Computed values

r2SCAN gives InMn4Zr5 (space group P4/mmm, tetragonal) (remark: metallic, and in good metals electrons carry most of the heat) a bulk-to-shear modulus ratio of 1.74, a longitudinal sound velocity of 4.72 km/s, a shear-wave speed c_s of 2.69 km/s, an average elastic wave velocity v_m of 2.99 km/s, a Debye temperature (Θ_D) of 330 K and a minimum lattice contribution to the thermal conductivity of 0.77 W m-1 K-1.
r2SCAN predicts that Pd5La2Si2 (space group P4/mmm, tetragonal) (remark: metallic, and in good metals electrons carry most of the heat) has a bulk-to-shear modulus ratio of 2.90, a longitudinal sound velocity of 4.51 km/s, a shear-wave speed c_s of 2.19 km/s, an average elastic wave velocity v_m of 2.46 km/s, a Debye temperature (Θ_D) of 277 K and a minimum lattice contribution to the thermal conductivity of 0.71 W m-1 K-1.
r2SCAN gives ZnRu3Y3 (space group Cmcm, orthorhombic) (remark: metallic, and in good metals electrons carry most of the heat) a bulk-to-shear modulus ratio of 3.43, a longitudinal sound velocity of 4.42 km/s, a shear-wave speed c_s of 2.03 km/s, an average elastic wave velocity v_m of 2.28 km/s, a Debye temperature (Θ_D) of 248 K and a minimum lattice contribution to the thermal conductivity of 0.63 W m-1 K-1.
r2SCAN gives YPt3Ga4 (space group P4/mmm) (remark: metallic, and in good metals electrons carry most of the heat) a bulk-to-shear modulus ratio of 5.74, a longitudinal sound velocity of 3.90 km/s, a shear-wave speed c_s of 1.47 km/s, an average elastic wave velocity v_m of 1.66 km/s, a Debye temperature (Θ_D) of 188 K and a minimum lattice contribution to the thermal conductivity of 0.55 W m-1 K-1.